Computed values

Formula & Space group & System & Theory & Remark & a$_{iso}$(²⁷Al) [MHz] & ²⁷Al anisotropic hyperfine constant b (A∥ = a + 2b) [MHz] \\
\hline
α-aluminium oxide & - & carbon interstitial, charge +1, spin 1/2, about C1 symmetry, nucleus: Al with 5 O at 1.80 to 2.06 Å and 1 C at 1.86 Å, 1.86 Å from the atom with the most spin & HSE06 & this charge is never the stable one; the isotropic part lacks core polarization & -23.2 & 2.93 \\
aluminium nitride & - & phosphorus atom occupying an aluminum lattice site, charge -1, spin 1/2, about Cs symmetry, nucleus: Al with 4 N at 1.82 to 1.91 Å, 3.5 Å from the atom with the most spin, mean of 2 alike & DD-PBE0 on HSE06 geometries & this charge is never the stable one; the isotropic part lacks core polarization & -6.99 & -0.42 \\
hafnium zirconate & Pc & aluminum atom occupying a hafnium lattice site, polar orthorhombic phase, Hf and Zr in alternate (001) planes, charge 0, spin 1/2, about C1 symmetry, nucleus: Al with 6 O at 1.90 to 2.00 Å, part of the defect, 1.97 Å from the atom with the most spin & DD-PBE0 on HSE06 geometries & a lower, rearranged state exists; the isotropic part lacks core polarization & -24.4 & 0.92 \\
zinc(II) oxide & - & aluminum atom occupying a zinc lattice site complexed with a vacant zinc site, charge +1, spin 1, about Cs symmetry, nucleus: Al with 4 O at 1.73 to 1.81 Å, part of the defect, 4.8 Å from the atom with the most spin & DD-PBE0 on HSE06 geometries & the isotropic part lacks core polarization & -0.24 & 0.14 \\
elemental silicon & - & substitutional aluminum atom complexed with the chromium interstitial, charge +1, spin 2, about Cs symmetry, nucleus: Al with 4 Si at 2.36 to 2.55 Å and 1 Cr at 2.48 Å, part of the defect, 2.48 Å from the atom with the most spin & PBEsol on HSE06 geometries & the isotropic part lacks core polarization & -4.86 & -2.02 \\
4H-carborundum & - & aluminum atom occupying a silicon lattice site complexed with the oxygen interstitial, 4H polytype, charge 0, spin 1/2, on the quasi-cubic site of Si, about Cs symmetry, nucleus: Al with 1 O at 1.86 Å and 4 C at 1.93 to 2.36 Å, part of the defect, 2.36 Å from the atom with the most spin & DD-PBE0 on HSE06 geometries & the isotropic part lacks core polarization & -7.85 & 0.95 \\
sinoite (disilicon dinitride oxide) & - & aluminum atom occupying a silicon lattice site complexed with a vacant oxygen site, charge 0, spin 1/2, about C1 symmetry, nucleus: Al with 3 N at 1.79 to 1.80 Å, part of the defect, 3.14 Å from the atom with the most spin & r2SCAN on HSE06 geometries & this charge is never the stable one; the isotropic part lacks core polarization & 78.1 & 11.9 \\